First-principles data

* Na2VO(P2O7) (space group P21/c): r²SCAN+U electron effective mass along c 7.8 m0
* C28H32MnN10O8 (space group P-1, no. 2): HSE06 calculated smallest direct gap 3.70 eV
* Ti2VC2 (space group Cmcm): r²SCAN titanium electric field gradient (Vzz) 3.42 ×10²¹ V/m², electric field gradient asymmetry η at the titanium nucleus 0.08, unsigned quadrupole coupling constant (QCC) of Ti 20.4 MHz, highest-frequency Ti NQR line 4.37 MHz, vanadium electric field gradient (Vzz) -4.55 ×10²¹ V/m², electric field gradient asymmetry η at the vanadium nucleus 0.38
* NiCo3O8 (space group C2/m, no. 12): r²SCAN+U magnetic moment 0.0 Bohr magnetons per atom
* BaLa3Cr3TiO12 (space group Pmmm, no. 47): r²SCAN+U hydrostatic pressure coefficient of the energy gap -6.5 meV/GPa, calculated volumetric deformation potential of the energy gap 1.26 eV, logarithmic derivative of the magnetic moment with respect to volume 0.23, bulk modulus under hydrostatic loading 194 GPa
* Ba2Al2Sn5 (space group P4/mmm, no. 123): r²SCAN plasma frequency 5.00 eV, RMS Fermi velocity 7.71 ×10⁵ m/s, resistivity–mean free path product (ρλ) 16.7 ×10⁻¹⁶ Ω m², smallest intraband plasma frequency 3.58 eV, largest intraband plasma frequency 5.57 eV, resistivity × MFP along the best axis 14.2 ×10⁻¹⁶ Ω m²
* La3Pt4Si2 (space group C2/m): r²SCAN mean atomic volume 22 Å³ per atom
* Nd2H2I3Br (space group P3m1, no. 156): r²SCAN+rVV10 shifted to the HSE06 gap n⊥c (λ = 589 nm) 2.37, refractive index n in the crystallographic c direction at λ = 589 nm 2.31
* Co2ZnSn (space group Fm-3m): r²SCAN mean Bader effective charge QB of Co -0.27 e, mean Bader effective charge QB of Zn 0.26 e, mean Bader effective charge QB of Sn 0.29 e
* CoNiIr (space group Imm2, no. 44): r²SCAN elastic shear modulus 102 GPa, E-modulus 268 GPa, Poisson's ratio 0.31, crystallographic density Dx 14.2 g/cc, bulk modulus under hydrostatic loading 240 GPa, universal elastic anisotropy index 1.7
* WRhB (space group Cmcm): r²SCAN intensity reflection coefficient at 450 nm 58 %, intensity reflection coefficient at 550 nm 58 %, intensity reflection coefficient at 633 nm 63 %, intensity reflection coefficient at 650 nm 64 %
* BaHfSe3 (space group P-1, no. 2): r²SCAN+rVV10 calculated smallest direct gap 0.28 eV, calculated band gap with SOC 0.13 eV
* NaClO2·3H2O (space group P-1, no. 2): r²SCAN+rVV10 B/G 2.14, vl 4.00 km s⁻¹, transverse sound velocity 2.15 km s⁻¹, mean sound velocity vm 2.40 km s⁻¹, Debye temp. 332 K, amorphous limit of the lattice thermal conductivity 1.0 W/mK
* CaNiSb (space group Pnma, no. 62): r²SCAN absorption cross section per particle volume (C_abs/V) for a small sphere immersed in water, 400 to 700 nm 15 μm²/μm³, absorption cross section per particle volume (C_abs/V) for a small sphere immersed in water, 700 to 1350 nm 12 μm²/μm³
* Pd2Si (space group P-62m): r²SCAN mean Bader effective charge QB of Pd -0.39 e, mean Bader effective charge QB of Si 0.77 e
* NbNi4Pt (space group F-43m): r²SCAN unscreened intraband plasma energy 3.19 eV, plasmonic quality factor −ε1/ε2 at 633 nm 0.09, opaque-surface solar absorptance α_sol 34 %, luminous transmittance of a 10 nm thick film 14 %, average interband dielectric loss factor ε″ over the 800–2500 nm band 68
* RbTbSeS (space group R3m, no. 160): r²SCAN+rVV10 mean atomic volume 29 Å³ per atom
* Sr2GeSbAs (space group P21/m, no. 11): r²SCAN+rVV10 mean Bader effective charge QB of Sr 1.42 e, mean Bader effective charge QB of Ge -0.32 e, mean Bader effective charge QB of Sb -1.02 e, mean Bader effective charge QB of As -1.49 e
* Ag3Zn12Ga (space group P4/mmm, no. 123): r²SCAN 4p orbital population per Ga atom (occupied states) 3.4, occupied Ga 4p band centre relative to EF -4.10 eV
* SrCaY4S8 (space group R3m, no. 160): r²SCAN+rVV10 VB1–VB2 splitting 0.03 eV
* KDy(C2O4)(SO4)·H2O (space group P21/c, no. 14): r²SCAN+rVV10 mean Bader effective charge QB of K 0.89 e, mean Bader effective charge QB of Dy 2.33 e, mean Bader effective charge QB of H 0.64 e, mean Bader effective charge QB of C 1.76 e, mean Bader effective charge QB of S 4.11 e, mean Bader effective charge QB of O -1.35 e
* Mo3Al4Ge2 (space group C2, no. 5): r²SCAN ε2^inter(0.5 eV) 25, ε2^inter(0.75 eV) 24, ε2^inter(1 eV) 28, ε2^inter(1.25 eV) 21, ε2^inter(1.5 eV) 18, ε2^inter(2 eV) 16
* Ba3Zn2Bi2Sb2 (space group C2/m, no. 12): r²SCAN+rVV10 ε2^inter(0.5 eV) 1.6, ε2^inter(0.75 eV) 2.6, ε2^inter(1 eV) 3.6, ε2^inter(1.25 eV) 3.1, ε2^inter(1.5 eV) 4.6, ε2^inter(2 eV) 13
* Sr2Zn3AlSn4 (space group P-4m2): r²SCAN ε2^inter(0.5 eV) 24, ε2^inter(0.75 eV) 14, ε2^inter(1 eV) 15, ε2^inter(1.25 eV) 15, ε2^inter(1.5 eV) 16, ε2^inter(2 eV) 26